With r2SCAN ΔSCF on r2SCAN+rVV10 geometries, we obtain for an N atom (bonded to 2 C and Ta; accepting an H bond from O; one of 2 alike) of intact adsorbed Ta(NMe2)5 on amorphous InGaZnO$_{4}$ with a surface OH density of 6.9 nm⁻² (areal coverage of 0.86 per square nanometer) (remark: not checked against measurements; one small patch, and a learned potential made the glass; the surface is metastable, as it has a lower form; at best metastable, as a reacted form is lower) a core-level N 1s binding-energy shift (relative to N bonded to 2 C and Ta in gaseous Ta(NMe2)5, 1.45, 1.45 and 2.04 Å from its heavy neighbours) of 0.04 eV, an initial-state part of the N 1s shift (relative to N bonded to 2 C and Ta in gaseous Ta(NMe2)5, 1.45, 1.45 and 2.04 Å from its heavy neighbours) of 0.98 eV and a final-state (screening) part of the N 1s shift (relative to N bonded to 2 C and Ta in gaseous Ta(NMe2)5, 1.45, 1.45 and 2.04 Å from its heavy neighbours) of -0.94 eV.